PBEsol run on zirconium nickel silicide (ZrNiSi2) (No. 31) finished: volume = 14.1 Å³/atom